OH-terminated m-ZrO2(001) (7.5 bridging OH nm⁻²), Al atom (in CH3AlCl; bonded to C and Cl, and to 3 O of the surface) of the adsorbed product of the step O-H* + AlMe2Cl → O-AlMeCl* + CH4, adsorbed at a surface density of 0.93 × 10¹⁴ per cm² by r2SCAN on r2SCAN+rVV10 geometries (remark: the product may have lower forms) -> Bader effective charge of aluminum in the ground state 2.42 e, Bader charge on Al in the core-hole state, including the charge of the hole 2.67 e, ΔN_Bader of the adsorbate (core-hole state minus ground state, overestimates charge transfer) 0.34
2H-aluminium nitride, defect pair of a hafnium dopant on an aluminum site and a nitrogen interstitial, charge -2, atom: Al with 5 N at 1.94 to 2.02 Å, 1.9 Å from the defect by DFT (r2SCAN) -> ground-state partial charge on aluminum from Bader analysis 2.42 e, Δq_Bader(Al) relative to the pristine bulk 0.02 e
pristine monoclinic HfO2(001), Al atom (bonded to 3 Cl, and to 2 O of the surface) of intact adsorbed AlCl3, adsorbed at a surface density of 0.95 × 10¹⁴ per cm² by r2SCAN on r2SCAN+rVV10 geometries (remark: the surface is metastable, as it has a lower form; at best metastable, as a reacted form is lower) -> Bader effective charge of aluminum in the ground state 2.44 e, Bader charge on Al in the core-hole state, including the charge of the hole 2.70 e, ΔN_Bader of the adsorbate (core-hole state minus ground state, overestimates charge transfer) 0.34
rhombohedral perovskite lanthanum aluminium oxide, defect pair of a magnesium dopant on an aluminum site and an oxygen vacancy, charge -1, atom: Al with 5 O at 1.91 Å, 1.9 Å from the defect by DFT (r2SCAN) (remark: the vacancy's electrons may be shared out unevenly) -> ground-state partial charge on aluminum from Bader analysis 1.66 e, Δq_Bader(Al) relative to the pristine bulk -0.86 e
bare Al(111), surface Al atom (bonded to 6 Al, and to Cl of the adsorbate; 0.4 Å above the adsorbate-free surface's top heavy atom) beside reacted SiHCl3 (split into Cl2HSi (on Al) and Cl (on Al)), coverage 0.91 per nm² by r2SCAN on r2SCAN+rVV10 geometries (remark: other products may be lower) -> Bader effective charge of aluminum in the ground state 0.78 e, Bader charge on Al in the core-hole state, including the charge of the hole -0.45 e
Al2O3 (amorphous, 7.2 surface OH per nm²), surface Al atom (bonded to 4 O, and to O of the adsorbate; 1.7 Å below the adsorbate-free surface's top heavy atom) beside intact adsorbed Hf(OtBu)4, adsorbed at a surface density of 0.45 × 10¹⁴ per cm² by r2SCAN on r2SCAN+rVV10 geometries (remark: one small patch, and a learned potential made the glass; the surface is metastable, as it has a lower form; partly dissociated, with a bond stretched by over 18%; a bond of the surface opens) -> Bader effective charge of aluminum in the ground state 2.52 e, Bader charge on Al in the core-hole state, including the charge of the hole 2.96 e
bare α-quartz SiO2(0001), closed by siloxane bridges, Al atom (bonded to 2 C and Cl, and to O of the surface) of intact adsorbed AlMe2Cl, adsorbed at a surface density of 0.70 × 10¹⁴ per cm² by r2SCAN on r2SCAN+rVV10 geometries -> Bader effective charge of aluminum in the ground state 2.31 e, Bader charge on Al in the core-hole state, including the charge of the hole 2.39 e, ΔN_Bader of the adsorbate (core-hole state minus ground state, overestimates charge transfer) 0.11
orthorhombic dinickel silicide (Pnma), vacancy-assisted aluminum migration, substitutional on the Ni site, paired with a Ni vacancy, b < a < c setting by DFT (r2SCAN) -> Q_B(Al, TS) from Bader charge analysis 2.22 e, magnetic moment of Al at the transition state 0 Bohr magnetons, relaxation volume at the saddle point 3.2 Å³, minimum Al-Ni distance at the transition state 2.39 Å, minimum Al-Si distance at the transition state 2.51 Å
cubic aluminium arsenide, defect pair of a carbon dopant on an arsenic site and an arsenic vacancy, net charge +2 e by DFT (r2SCAN) -> net atomic charge from Bader analysis for one Al atom 4.9 Å from the center of the defect 1.89 e, As Bader charge averaged over 4 atoms located 5.2 Å from the center of the defect -1.98 e, As Bader charge averaged over 3 atoms located 5.4 Å from the center of the defect -1.99 e, net atomic charge from Bader analysis for one As atom 5.9 Å from the center of the defect -1.98 e, net atomic charge from Bader analysis for one As atom 6.1 Å from the center of the defect -1.99 e
TiN(001)/a-Al2O3/TiN(001) (+5.2 O/nm²), Al atom (bonded to 3 O at 1.75 to 1.86 Å and 1 N at 1.83 Å; bonded to the added N; 2.9 Å into the amorphous Al2O3 from the electrode's outer plane) at N on O's site (1.9 Å into the amorphous Al2O3 from the electrode's outer plane) in a stack by DFT (r2SCAN) (remark: one small model of the interface; the stack has a lower, rebuilt form) -> Bader atomic charge Q_B(Al) in the electronic ground state 2.56 e, number of extra electrons on the core-ionised atom in bands within approximately 1 eV of the Fermi level 0.00
bixbyite In2O3 (Ia-3), Al on In's site next to Zr on In's site, charge +1, on the In site with 6 O at 2.18 Å and the In site with 6 O at 2.13 to 2.23 Å, atom: Al with 6 O at 1.96 to 2.03 Å, part of the defect by DFT (r2SCAN) -> ground-state partial charge on aluminum from Bader analysis 2.52 e